DFT results

Si(111), with one CH3 on each top Si atom, etch step (*Si)3Si(CH3) + HF(g) + H2O(g) → (*Si)2SiF(CH3) + *SiH + H2O(g) (HF breaking the Si-Si back bond, with H2O as the proton's relay), 1.15 nm² cell by HSE06-D3(BJ)//r2SCAN+rVV10 with a ωB97M-V cluster correction (remark: not checked against measurements) → co-adsorption energy of the two reactant molecules (negative if bound) -0.59 eV, ΣE(isolated products) − ΣE(isolated reactants) 0.09 eV, ΔE (separated reactants → adsorbed products) -0.11 eV, desorption energy of the gas-phase product 0.20 eV